DFT results

| formula | symmetry | theory | density [g/cm³] | energy above competing phases [meV/atom] | cohesive energy [eV/atom] | states at Fermi level [per eV per atom] |
|---|---|---|---|---|---|---|
| HfTi2Sb | No. 131 | r²SCAN | 8.54 | 115 | 4.92 | 0.84 |